{"formula": "c-In2O3", "case": "P interstitial (P(i)), 1×10²⁰ cm⁻³ of defects in the +5 charge state, neglecting phonon-carrier scattering", "xc": "r²SCAN + T-matrix and Boltzmann transport", "remark": "this method missed its lab check on dopants that give free carriers; the defect's scattering is probably a little low; rough, as an atom is too loosely held to be harmonic", "mean phonon-defect scattering rate (0.5 THz) [ns⁻¹]": 2.0, "mean phonon-defect scattering rate (1 THz) [ns⁻¹]": 90, "mean phonon-defect scattering rate (1.5 THz) [ns⁻¹]": 230, "mean phonon-defect scattering rate (2 THz) [ns⁻¹]": 230, "mean phonon-defect scattering rate (3 THz) [ns⁻¹]": 240, "mean phonon-defect scattering rate (4 THz) [ns⁻¹]": 220}
{"formula": "zincblende BP", "case": "C interstitial (C(i)), neutral charge state, defect density 1×10²⁰ cm⁻³", "xc": "r²SCAN + T-matrix and Boltzmann transport", "remark": "this method missed its lab check", "mean phonon-defect scattering rate (1.5 THz) [ns⁻¹]": 0.44, "mean phonon-defect scattering rate (2 THz) [ns⁻¹]": 1.6, "mean phonon-defect scattering rate (3 THz) [ns⁻¹]": 12, "mean phonon-defect scattering rate (4 THz) [ns⁻¹]": 83, "mean phonon-defect scattering rate (6 THz) [ns⁻¹]": 230, "mean phonon-defect scattering rate (8 THz) [ns⁻¹]": 130}
{"formula": "wurtzite ZnO", "case": "B incorporated on the O sublattice (B(O)), defect charge +3, off-center B resembling an interstitial next to a vacancy, scattering by free carriers excluded, 1e20 defects per cm³", "xc": "HSE06 (partly with r²SCAN force constants) + T-matrix and Boltzmann transport", "remark": "the same calculation in r2SCAN missed its lab check on dopants that give free carriers; the defect's scattering is probably a little low; from a small supercell, whose images affect the defect strongly; the force constants are rough", "mean phonon-defect scattering rate (1.5 THz) [ns⁻¹]": 120, "mean phonon-defect scattering rate (2 THz) [ns⁻¹]": 170, "mean phonon-defect scattering rate (3 THz) [ns⁻¹]": 160, "mean phonon-defect scattering rate (4 THz) [ns⁻¹]": 180}
{"formula": "c-BAs", "case": "Mo interstitial (Mo(i)), neutral charge state, defect density 1×10²⁰ cm⁻³", "xc": "PBEsol (partly with r²SCAN force constants) + T-matrix and Boltzmann transport", "remark": "the same calculation in r2SCAN missed its lab check; from a small supercell, whose images affect the defect strongly; the force constants are rough", "mean phonon-defect scattering rate (1.5 THz) [ns⁻¹]": 1.9, "mean phonon-defect scattering rate (2 THz) [ns⁻¹]": 8.6, "mean phonon-defect scattering rate (3 THz) [ns⁻¹]": 250, "mean phonon-defect scattering rate (4 THz) [ns⁻¹]": 150, "mean phonon-defect scattering rate (6 THz) [ns⁻¹]": 150, "mean phonon-defect scattering rate (8 THz) [ns⁻¹]": 99}
{"formula": "GaInZnO4", "sg": "#160", "case": "Ta incorporated on the In sublattice (Ta(In)), ordered model, q = +2, n_def = 1×10²⁰ cm⁻³, without phonon-carrier scattering", "xc": "PBEsol (partly with r²SCAN force constants) + T-matrix and Boltzmann transport", "remark": "the same calculation in r2SCAN missed its lab check on dopants that give free carriers; the defect's scattering is probably a little low; the real, disordered material conducts heat much less well", "mean phonon-defect scattering rate (1.5 THz) [ns⁻¹]": 6.1}
{"formula": "β-Ga2O3", "sg": "#12", "case": "Sr incorporated on the Ga sublattice (Sr(Ga)), octahedral Ga site, -1 charge state, free-carrier scattering neglected, defect concentration 1×10²⁰ cm⁻³", "xc": "r²SCAN + T-matrix and Boltzmann transport", "remark": "this method missed its lab check on dopants that give free carriers; the defect's scattering is probably a little low", "mean phonon-defect scattering rate (1.5 THz) [ns⁻¹]": 7.2, "mean phonon-defect scattering rate (2 THz) [ns⁻¹]": 110, "mean phonon-defect scattering rate (3 THz) [ns⁻¹]": 78, "mean phonon-defect scattering rate (4 THz) [ns⁻¹]": 92, "mean phonon-defect scattering rate (6 THz) [ns⁻¹]": 74}
{"formula": "rocksalt MgO", "case": "Zr incorporated on the Mg sublattice (Zr(Mg)), charge state +1, 1 unpaired electron, free-carrier scattering neglected, defect concentration 1 × 10²⁰ cm⁻³", "xc": "PBEsol (partly with r²SCAN force constants) + T-matrix and Boltzmann transport", "remark": "the same calculation in r2SCAN missed its lab check on dopants that give free carriers; the defect's scattering is probably a little low; leaves out scattering by the defect's spin or reorientation; sensitive to a small gap between the defect's levels", "mean phonon-defect scattering rate (2 THz) [ns⁻¹]": 1.2, "mean phonon-defect scattering rate (3 THz) [ns⁻¹]": 7.1, "mean phonon-defect scattering rate (4 THz) [ns⁻¹]": 40, "mean phonon-defect scattering rate (6 THz) [ns⁻¹]": 170, "mean phonon-defect scattering rate (8 THz) [ns⁻¹]": 90, "mean phonon-defect scattering rate (12 THz) [ns⁻¹]": 170}
{"formula": "m-HfO2", "case": "Co incorporated on the Hf sublattice (Co(Hf)), charge state -2, 3 unpaired electrons, free-carrier scattering neglected, defect concentration 1 × 10²⁰ cm⁻³", "xc": "r²SCAN + T-matrix and Boltzmann transport", "remark": "this method missed its lab check on dopants that give free carriers; the defect's scattering is probably a little low; leaves out scattering by the defect's spin or reorientation; the host's anharmonic force constants fit less well than usual", "mean phonon-defect scattering rate (1.5 THz) [ns⁻¹]": 4.2, "mean phonon-defect scattering rate (2 THz) [ns⁻¹]": 15, "mean phonon-defect scattering rate (3 THz) [ns⁻¹]": 48, "mean phonon-defect scattering rate (4 THz) [ns⁻¹]": 57, "mean phonon-defect scattering rate (6 THz) [ns⁻¹]": 48, "mean phonon-defect scattering rate (8 THz) [ns⁻¹]": 78}
{"formula": "zinc-blende GaAs", "sg": "F-43m", "case": "interstitial Si, neutral, 1e20 defects/cm³", "xc": "r²SCAN + T-matrix and Boltzmann transport", "remark": "this method missed its lab check; its structure depends on the supercell's size", "mean phonon-defect scattering rate (0.5 THz) [ns⁻¹]": 1.0, "mean phonon-defect scattering rate (1 THz) [ns⁻¹]": 110, "mean phonon-defect scattering rate (1.5 THz) [ns⁻¹]": 59, "mean phonon-defect scattering rate (2 THz) [ns⁻¹]": 86, "mean phonon-defect scattering rate (3 THz) [ns⁻¹]": 79, "mean phonon-defect scattering rate (4 THz) [ns⁻¹]": 36}
{"formula": "zincblende InP", "case": "Pt interstitial (Pt(i)), neutral charge state, defect density 1×10²⁰ cm⁻³", "xc": "HSE06 (partly with r²SCAN force constants) + T-matrix and Boltzmann transport", "remark": "the same calculation in r2SCAN missed its lab check; from a small supercell, whose images affect the defect strongly; rough, as an atom is too loosely held to be harmonic", "mean phonon-defect scattering rate (0.5 THz) [ns⁻¹]": 2.1, "mean phonon-defect scattering rate (1 THz) [ns⁻¹]": 28, "mean phonon-defect scattering rate (1.5 THz) [ns⁻¹]": 98, "mean phonon-defect scattering rate (2 THz) [ns⁻¹]": 80, "mean phonon-defect scattering rate (3 THz) [ns⁻¹]": 77}
{"formula": "zincblende InAs", "case": "Ni incorporated on the In sublattice (Ni(In)), charge state 0, 3 unpaired spins, defect concentration 1e20 cm⁻³", "xc": "PBEsol (partly with r²SCAN force constants) + T-matrix and Boltzmann transport", "remark": "the same calculation in r2SCAN missed its lab check; leaves out scattering by the defect's spin or reorientation; the change in the bonds probably reaches beyond the atoms calculated; from a small supercell, whose images affect the defect strongly; the host's gap nearly or wholly closes in this functional; sensitive to a small gap between the defect's levels", "mean phonon-defect scattering rate (0.5 THz) [ns⁻¹]": 0.26, "mean phonon-defect scattering rate (1 THz) [ns⁻¹]": 6.6, "mean phonon-defect scattering rate (1.5 THz) [ns⁻¹]": 52, "mean phonon-defect scattering rate (2 THz) [ns⁻¹]": 66}